Al [Fm-3m], Ar trapped at a vacancy, Ar next to 12 Al; r²SCAN (remark: not checked against measurements; the small cell strains the interstitial, raising its energy); binding energy of interstitial Ar to the vacancy (positive if they attract, without zero-point energy): 3.76 eV; binding energy of interstitial Ar to the vacancy (positive if they attract, with zero-point energy): 3.76 eV
cubic W [Im-3m], Ar bound to a monovacancy, Ar next to 14 W; r2SCAN+rVV10 on rescaled r2SCAN geometries (remark: not checked against measurements; the small cell strains the interstitial, raising its energy); binding energy of interstitial Ar to the vacancy (positive if they attract, without zero-point energy): 9.13 eV; binding energy of interstitial Ar to the vacancy (positive if they attract, with zero-point energy from r2SCAN): 9.19 eV
RhAl [Pm-3m], Ar trapped at a vacancy of Al, Ar next to 8 Rh and 6 Al; RPBE on rescaled r2SCAN geometries (remark: not checked against measurements; the small cell strains the interstitial, raising its energy); binding energy of interstitial Ar to the vacancy (positive if they attract, without zero-point energy): 6.58 eV; binding energy of interstitial Ar to the vacancy (positive if they attract, with zero-point energy from r2SCAN): 6.59 eV
TiAlN2 [I41/amd], Ar trapped at a vacancy of N, Ar next to 3 Al and 3 Ti and 10 N; PBEsol on rescaled r2SCAN geometries (remark: not checked against measurements; the small cell strains the interstitial, raising its energy); binding energy of interstitial Ar to the vacancy (positive if they attract, without zero-point energy): 5.61 eV; binding energy of interstitial Ar to the vacancy (positive if they attract, with zero-point energy from r2SCAN): 5.62 eV